Calculated properties

RbKP6 (P4/mcc, no. 124) by PET-MAD-S 1.6 (machine-learned potential) => transverse sound velocity v_t of the polycrystalline aggregate 1.769 km s⁻¹, θ_D from elastic constants 182.2 K
Cs2TeBr6 (Fm-3m), on the lattice of Cs2TeI6 by CHGNet 0.3.0 (machine-learned potential) => polycrystalline longitudinal sound velocity 1.592 km s⁻¹, transverse sound velocity v_t of the polycrystalline aggregate 0.668 km s⁻¹, θ_D from elastic constants 61.86 K